Task: estimate the PBEsol result for CoMo2 (I4/mcm) (uniaxial strain ε = -2.25% along [110]).
Answer: cell volume per atom 13.5 Å³/atom

Q: What does PBEsol give for CoPrC2 (Cc)?
A: The DOS within ~0.2 eV of EF is 1.718 states/eV per atom, the spin polarisation of the electronic states near the Fermi level is 83.78 % and the largest local spin magnetic moment μ_spin is 1.783 Bohr magnetons.

Task: estimate the PET-OMat-S (machine-learned potential) result for Cu3AgPt2 (P4/mmm).
Answer: lowest zone-center optical phonon frequency (negative if imaginary) 62.29 cm-1

Task: estimate the SevenNet-l3i5 (machine-learned potential) result for AlPtCoMn (F-43m).
Answer: cell volume per atom 13.3 Å³/atom

Q: What does r2SCAN give for MoSbF6 (P-3) (remark: not the ground state; doubtful: it includes the strain energy of another functional's geometry)?
A: The ΔE vs. R-3 order is 3.318 meV/atom.

Task: estimate the HSE06+D3 result for Ga8TeSe4S3 (P3m1) ((0001) plane strained biaxially by -2.4%).
Answer: calculated VBM–CBM gap 0.79 eV

Task: estimate the PBEsol result for AgRh8 (I4/mmm) (using the Pt8Ag cell parameters).
Answer: calculated VBM–CBM gap 0.00 eV

Task: estimate the r2SCAN result for BiInNa2Cl6 (R3).
Answer: calculated minimum direct energy gap 3.432 eV